According to PBEsol, monoclinic YScN$_2$ (yttrium scandium nitride) [Cm] has a unit-cell parameter a of 10.95 angstrom, a lattice parameter b of 3.298 angstrom, a length of lattice vector c of 9.367 angstrom, a crystal density of 5.270 g cm⁻³, a nearest-neighbor distance averaged over all atoms of 2.285 angstrom and a β angle of the conventional unit cell of 115.3 °.

According to PBEsol, ScVCu2 [P4/mmm] has a unit-cell parameter a of 3.095 angstrom, a length of lattice vector c of 6.085 angstrom, a crystal density of 6.350 g cm⁻³ and a nearest-neighbor distance averaged over all atoms of 2.611 angstrom.